Compound, Symmetry, Method, Remark, Mixing energy relative to SnSi2O6 and SnSi2S6 in the C2 structure [meV per atom]
SnSi2S2O4, P1, DFT-PBEsol, doubtful: the cell and its end members may not have kept one structure, -43.01